{"compound": "SrLi4P2", "space_group": "R-3m", "method": "DFT (r2SCAN)", "remark": "without LO-TO splitting", "top optical phonon [cm⁻¹]": 453}